DFT results

Calculations on Cu12Al3Si [P4/mmm] with r²SCAN yield a ρ × λ (worst axis) of 9.46 ×10⁻¹⁶ Ω m².
Calculations on NbCrB3 [Cmcm] with r²SCAN yield a G of 224 GPa, a Young's modulus (Y) of 517 GPa, a Poisson's ratio ν of 0.15, a mass density of 6.48 g cm⁻³, a modulus of hydrostatic compression of 249 GPa and a universal elastic anisotropy index of 0.10.
With r²SCAN, we obtain for cubic double perovskite Sr2ZnWO6 a second-order elastic constant C11 of 235 GPa, a second-order elastic constant C12 of 113 GPa and a second-order elastic constant C44 of 83.1 GPa.
Calculations on Mn2FeAlO6 [P1] with r2SCAN+U yield an electron effective mass m* of 1.80 m₀.
Calculations on CaY3In4 [R-3m] with r²SCAN yield an atomic volume of 26.8 Å3/atom.
Calculations on CaEuU2O8 [R-3m] with r²SCAN yield a minimum U–O interatomic distance of 1.97 angstrom, a minimum Ca–O interatomic distance of 2.43 angstrom and a minimum Eu–O interatomic distance of 2.44 angstrom.
Calculations on Ce6TaO12 [R-3] with r2SCAN+U yield an atomic volume of 15.3 Å3/atom.
Calculations on Mg3Rh4Si [I4/mmm] with r²SCAN (remark: metallic, and in good metals electrons carry most of the heat) yield an electronic heat conductivity λ_e at room temperature by the Wiedemann–Franz–Lorenz law of 160 W/m-K, a K/G of 1.85, a P-wave velocity V_P of 5.94 km s⁻¹, a shear sound velocity of 3.33 km s⁻¹, an average acoustic velocity of 3.71 km s⁻¹, a Debye temperature of 459 K and a minimum lattice thermal conductivity of 1.2 W/m-K.
Calculations on Ba2CaNi3F12 [R-3m] with r2SCAN+U yield an electron effective mass m* of 6.20 m₀.
Calculations on Ni6AsP [Amm2] with r²SCAN yield an imaginary part of the dielectric constant due to interband transitions at 0.5 eV of 63, an imaginary part of the dielectric constant due to interband transitions at 0.75 eV of 40, an imaginary part of the dielectric constant due to interband transitions at 1 eV of 31, an imaginary part of the dielectric constant due to interband transitions at 1.25 eV of 25, an imaginary part of the dielectric constant due to interband transitions at 1.5 eV of 21 and an imaginary part of the dielectric constant due to interband transitions at 2 eV of 16.
Calculations on C8H26Br6O4S4Te [P-1] with r2SCAN+rVV10 yield a principal component of the electric field gradient at the tellurium site of -0.73 ×10²¹ V/m² and an electric field gradient asymmetry η at the tellurium nucleus of 0.83.
Calculations on Ca2UPuN4 [P2/m] with r²SCAN yield a minimum U–N interatomic distance of 2.25 angstrom, a minimum Pu–N interatomic distance of 2.42 angstrom and a minimum Ca–N interatomic distance of 2.52 angstrom.
With r2SCAN+rVV10, we obtain for InSbSeS2 [P2_1/m] a modulus of the antimony nuclear quadrupole coupling e²Qq/h of 263 MHz, a highest pure quadrupole resonance frequency of antimony of 70.4 MHz, a principal component of the electric field gradient at the selenium site of -25.0 ×10²¹ V/m² and an electric field gradient asymmetry η at the selenium nucleus of 0.38.
Calculations on CaY2Zr3N6 [C2/m] with r²SCAN yield a mean Bader atomic volume of calcium of 11.2 Å^3, a mean Bader atomic volume of yttrium of 12.9 Å^3, a mean Bader atomic volume of zirconium of 11.4 Å^3 and a mean Bader atomic volume of nitrogen of 14.4 Å^3.
Calculations on Ca6AgIn [I4/mmm] with r²SCAN yield an E_f of -0.21 eV/atom.
Calculations on SrNiF5 [P2_12_12_1] with HSE yield a max abs(m) in Ni atomic spheres of 0.86 μB.